| formula | space group | case | functional | remark | result | observed |
|---|---|---|---|---|---|---|
| C4Zr5 (10-11) surface | R-3m | 8.6-Å-thick slab | HSE | - | calculated Eg 0.00 eV | - |
| Cs4O4Pt (010) surface | C2/m | 6.6-Å-thick slab | r²SCAN | - | CBM depth below vacuum 1.44 eV | - |
| Co5Ge3 | P63/mcm | (10-11) surface, 7.4 Å film | GGA-PBEsol | - | vacuum work function 4.65 eV | - |
| Al4Ir3La2Pd | P-4m2 | Pd-site Au, 1 of 4 replaced | SevenNet-l3i5 (machine-learned potential) | doubtful: it relaxed to a cell whose proportions differ from the given one's by over 8% | substitution energy E_sub 0.56 eV | - |
| Cs2F6RbSc | - | (110)-oriented film, thickness t ≈ 13 Å (ordered-cell indices), Br substitution at the outermost F sites | r²SCAN | - | valence band maximum below the vacuum level 5.02 eV | - |
| I5InTl4 (010) surface | Immm | 10.3-Å-thick slab | HSE | - | valence band maximum below the vacuum level 5.54 eV | - |
| Be2CdHgTe4 | I-4 | - | SevenNet-l3i5 (machine-learned potential) | - | arithmetic mean of the Voigt and Reuss shear moduli 17.80 GPa; Young's modulus (Voigt–Reuss–Hill average) 46.92 GPa; second-order elastic constant C11 60.42 GPa; second-order elastic constant C12 34.41 GPa; second-order elastic constant C13 35.40 GPa; second-order elastic constant C33 55.43 GPa | - |
| GeMg4Rh2Sn (11-20) surface | P-6m2 | 11.0-Å-thick slab | GGA-PBEsol | - | vacuum work function 4.24 eV | - |
| RhAgTe4 | P2/m | - | r²SCAN | - | electronic density of states near the Fermi level (within about 0.4 eV) 0.335 states/eV per atom | - |
| AlIn2Se3 | P1 | - | MACE-MPA-0+D3(BJ) (machine-learned potential) | - | compression modulus 24 GPa | - |
| Cd2HgS3 | Cc | - | r²SCAN | - | length of lattice vector a 7.218 Å; unit cell dimension b 12.50 Å; cell length c 7.224 Å | - |
| GeSe4Sr2 | Ama2 | Se-site P (3-fold site), 1 of 16 replaced | r2SCAN+D3(BJ) | - | calculated E_gap (HOMO-LUMO) 0.736 eV | - |
| Pt3Ti2Zn2 (0001) surface | R-3m | 6.6-Å-thick slab | GGA-PBEsol | - | electronic density of states near the Fermi level (within about 0.2 eV) 0.606 states/eV per atom | - |
| AgF4Rh | Cmmm | Rh-site Pd, 12.5% Pd-doped | DD-r2SCANH | doubtful | calculated largest spacing between adjacent energy levels near the Fermi level 1.787 eV | - |
| Pd4Si4Sr (101) surface | I4/m | 8.0-Å-thick slab | r2SCAN+rVV10 | - | electronic density of states near the Fermi level (within about 0.2 eV) 0.344 states/eV per atom | - |
| SnO2 (tin(IV) oxide) | C2/m | - | r²SCAN | - | length of lattice vector a 14.91 Å; unit cell dimension b 3.197 Å; cell length c 4.830 Å; density ρ 6.529 g/cm³; average nearest-neighbor distance ⟨dNN⟩ 2.056 Å; cell angle beta (conventional cell) 92.76 degrees | SnO2 (tetragonal, hexagonal or orthorhombic): density 6.95 g/cm³ |